We ran r2SCAN+rVV10 on monoclinic YSc$_{5}$N$_{4}$ (C2/m) and found that its formation energy is -1.8 eV/atom.

When BaMgPH (P63mc) is calculated with PBEsol, the formation energy is -0.8 eV/atom.

When trigonal Cd$_{2}$SnS$_{2}$Te (P3m1) is calculated with LDA, the formation energy is -0.4 eV/atom.

We ran AM05 on monoclinic La$_{3}$Fe$_{2}$RuCo$_{6}$ (C2/m) (remark: doubtful: it includes the strain energy of another functional's geometry) and found that its formation energy is 0.1 eV/atom.